Simulation summary

Calculations on the (0001) surface of OsW2N (#194) with DFT-r2SCAN yield a vacuum work function of 5.8 eV.